Calculated properties

Crystal	Case	Method	Remark	Result
amorphous MgSiO3	one H2O molecule, at one cell's lowest site, centred 2.4 Å from the nearest atom of the undisturbed glass, closest contact H to O 1.79 Å, at rest	r2SCAN+rVV10	a learned potential made the glass; for the intact gas, which may also react with the glass	ω_harm of the guest (highest mode, fixed host) 3630 cm^-1; 2nd highest harmonic eigenfrequency of the guest with the glass immobilised 3330 cm^-1; 3rd highest guest harmonic frequency in the frozen-host approximation 1640 cm^-1; ω_harm of the guest (4th highest mode, fixed host) 890 cm^-1; ω_harm of the guest (5th highest mode, fixed host) 730 cm^-1; ω_harm of the guest (6th highest mode, fixed host) 570 cm^-1
the gas-phase dissociative ionization e⁻ + Se(NEt2)(OH) → Se(NEt2) + OH⁺ + 2 e⁻	-	ωB97M-V//ωB97X-D3(BJ)	not checked against measurements	thermodynamic threshold energy at 0 K 15.53 eV
reaction Al(acac)* → Al* + acac* on Al/Cu-terminated η2-CuAl(001) (axes b < c < a)	acac: acetylacetonate	RPBE//rev-vdW-DF2	this method puts whole depositions too far uphill	ΔE of reaction with adsorbates at infinite separation -0.03 eV
bare monoclinic HfO2(-111)	ligand transfer O* + SiF4 → O-SiF3* + F*, which hands F to a top Hf atom (originally bonded to 6 O), 1.31 nm² cell	RPBE//r2SCAN+rVV10	not checked against measurements	E_ads before reaction (negative = bound) -0.49 eV; reaction energy from the separated reactants to the product -0.66 eV; minimum ΔE_rxn over the sites sampled (separated reactants → product) -0.79 eV
Mg-substituted polar orthorhombic Hf₀.₅Zr₀.₅O₂ with Mg on 3.12% of cation sites, having compensating vacancies on 1.56% and uncompensated vacancies on 1.56% of its O sites	fully relaxed at zero stress, one Zr₁₆Hf₁₅MgO₆₂ special quasirandom structure, uniform switching path that exchanges the polar and spacer layers	LDA	not checked against measurements	polarization switching barrier 51.4 meV per formula unit; energy difference between the reversed and initial states at fixed dopant positions 24.2 meV per formula unit; ferroelectric polarization Ps along c, half of the total reversal 2P_s 52.0 μC/cm²
gaseous Co(C2H5)Cl2I	-	PBE0-D3(BJ)//ωB97X-D3(BJ)	spin-contaminated; a ground state's spin is unsure	energy of the quartet relative to the doublet -19.2 kJ/mol
(0001)-oriented wurtzite-type Zn₀.₆₇Mg₀.₃₃O between Ti(0001) electrodes at zero bias	8 cation layers thick, ordered alloy with zigzag minority-cation chains, hcp Ti strained to match the film, single domain	LDA on r2SCAN+rVV10 geometries	the same calculation in HSE06 missed its lab check; an electrode reconstructed; an interface reacted; a band edge is near the Fermi level in r2SCAN+rVV10, so carriers may spill into the film	electron barrier height for polarization directed away from the interface -0.62 eV; Schottky barrier for electrons ΦBn (P toward the contact) -0.40 eV; hole SBH at the interface on the tail side of the polarization vector 2.27 eV; p-type Schottky barrier with polarisation pointing towards the interface 2.06 eV
β-Si₃N₄(0001) with NH₂ at 6.0 × 10¹⁴ cm⁻² and NH at 6.0 × 10¹⁴ cm⁻²	reaction N-SiH2(NEt2)* + N2H4 → N-SiH2(NHNH2)* + HNEt2 (co-reactant's ligand exchange; following N-H* + SiH2(NEt2)2 → N-SiH2(NEt2)* + HNEt2; the grafted Si is bonded to one NH of the surface), in-plane supercell area of 1.50 nm²	transition-state theory on rev-vdW-DF2//r2SCAN+rVV10	r2SCAN+rVV10 missed its lab check on barriers	log10(k/s⁻¹) from the adsorbed state at 300 °C 1.3; log10(k/s⁻¹) from the adsorbed state at 400 °C 2.9